DFT results

With DFT-PBE, we obtain for ordered Sc0.25In0.25Al0.25Ga0.25N [Imma] (remark: doubtful: it includes the strain energy of another functional's geometry) a ScInAl2N4–ScInGa2N4 mixing energy (Imma endmembers as reference) of 0.818 meV per atom.